{"compound": "Ru3Ir2Co2", "space_group": "R-3m", "method": "rMS-RPBEl", "magnetization M [Bohr magnetons per atom]": 0.53}